Simulation summary

Compound & System & Theory & Remark & Segregation energy relative to the same defect in bulk MoSi2 (negative = favourable) [eV] \\
\hline
diffusion of the pair of substitutional S and a vacancy on Si sites along the coincidence interface of tetragonal MoSi2(110) with N-terminated TiN(111) & matched at 4:9 surface cells, rotated by 0.1°, TiN strained by 0.9% and 0.6% & r²SCAN & this method missed its lab check; an idealized interface & -1.46 \\